{"formula": "SnO", "sg": "Cmce", "case": "relaxed from Cmc2_1", "xc": "LDA", "relative energy per atom vs. the Cmce (form 1) polymorph [meV per atom]": 0.000}